{"compound": "amorphous InGaZnO4 cooled from the melt at 3 K/ps", "system": "In atom (with a share of the trapped electrons; neighbours O at 2.10, 2.19, 2.22 and 2.27 Å; nearest metal Ga at 2.71 Å; 1.64 Å from the defect) at an O vacancy holding one H (charge -1; as H on metal; the missing O was bonded to 1 In and 2 Ga; nearest metals Ga at 1.6 Å, In at 1.6 Å, Ga at 2.2 Å, In at 3.1 Å and Ga at 3.6 Å)", "method": "r2SCAN ΔSCF", "remark": "not checked against measurements; a learned potential made the glass; metals trap two of the electrons, and in HSE06 such forms are almost never as stable as charge +1; without the cell's charged background, about 0.2 eV higher per unit of positive charge", "In 3d BE shift vs. mean In BE of the defect-free film [eV]": -0.59}